Simulation summary

According to detailed balance with unit sticking on optB88-vdW//rev-vdW-DF2, the NHNH adsorbate on Mo(321) (remark: the same calculation in rev-vdW-DF2 missed its lab check on binding energies) has a desorption rate constant at 200 °C, log10(k/s⁻¹) of -19.8, a desorption rate constant at 300 °C, log10(k/s⁻¹) of -13.3 and a desorption rate constant at 400 °C, log10(k/s⁻¹) of -8.8.